Simulation summary

formula, symmetry, system, functional, remark, result
Pd at the coincidence interface of Ir(111) with O-terminated α-quartz SiO2(0001), -, "one solute atom per 0.83 nm², matched at 13:4 surface cells, rotated by 13.9°, SiO2 strained by -0.4% and -0.4%", r2SCAN, "this method missed its lab check; an idealized interface, with no sites tried inside the SiO2; the partner has distorted; the fracture surfaces are metastable; the bare oxygen-rich face may have a lower form", "Rice-Wang embrittlement energy per solute atom, signed negative for embrittlers and positive for cohesion enhancers, solute ending up on the Ir fracture surface 0.38 eV; W_sep(segregated) − W_sep(clean), solute on the Ir free surface 0.07 J/m2"
amorphous Ga-Zn oxide (Ga:Zn = 1:5), -, "O atom (neighbours Zn at 1.78 Å (which has 3 O), Zn at 1.91 Å (4 O), Zn at 1.91 Å (4 O); 3.05 Å from the defect) at an O vacancy holding one H (charge +1; as H on metal; the missing O was bonded to 1 Ga and 2 Zn; nearest metals Ga at 1.8 Å, Zn at 1.9 Å, Zn at 2.4 Å, Zn at 3.3 Å and Zn at 3.6 Å)", HSE06 on r2SCAN geometries, such values missed their lab check; a learned potential made the glass, oxygen-17 quadrupolar coupling C_Q 4.02 MHz; EFG asymmetry parameter η 0.80
amorphous In-Ga oxide (In:Ga = 1:1), -, "In atom (bonded to 6 O at 2.07 to 2.32 Å), defect-free, quenched sample 5", r2SCAN with semicore states, "such values missed their lab check, which had only other elements; a learned potential made the glass", ¹¹⁵In quadrupole coupling C_Q (eQV_zz/h) -298 MHz
polar orthorhombic HfO2, "Pca21, orthorhombic", "indium atom occupying a hafnium lattice site (In_Hf), charge +1, spin 1, about C1 symmetry, nucleus: Hf with 7 O at 2.04 to 2.21 Å, 2.18 Å from the atom with the most spin", r2SCAN on HSE06 geometries, "a lower, rearranged state exists; the electron may be partly the host's own", Voronoi spin population of the atom -0.015 electrons
a Si dangling bond (backed by two N and one O) near the interface of Si4O5N2 on Si(001), -, "1.9 Å into the amorphous Si4O5N2 from interface 1, total charge 0, reaction: Si-F + H2O → Si-OH + HF", HSE06, one path at one site in one model; not checked against measurements, "activation barrier in the forward direction 2.01 eV; activation energy for the reverse reaction, E_a,r 1.72 eV; energy change of the reaction (products minus reactants) 0.29 eV"
elementary step CH4* → CH3* + H* on CoSi(100) (Co/Si termination) precovered with 6.8 CH3 nm⁻², -, periodic surface cell of 1.17 square nanometres, RPBE//rev-vdW-DF2, "the layer rearranges into a higher form than its reference, and a lower one may exist", reverse activation barrier from the separately adsorbed products 0.18 eV
Ta2C, P-3m1, "Zn on C's site, rich limits set by the pure elements or spontaneous vacancies, ignoring other compounds", RPBE on r2SCAN geometries, not checked against measurements, "solution energy of Zn under Ta-rich conditions, relative to bulk Zn 4.14 eV; solution energy of Zn under C-rich conditions, relative to bulk Zn 6.12 eV"
Co, Fm-3m, "S migration by the interstitial mechanism, ferromagnetic, at the highest saddle for diffusion in three dimensions, S next to 4 Co", RPBE, -, Bader charge on S -0.54 e; QTAIM atomic basin volume of S 12.4 Å³; local magnetic moment on S 0.02 μB; change in total magnetic moment relative to the perfect crystal -4.1 μB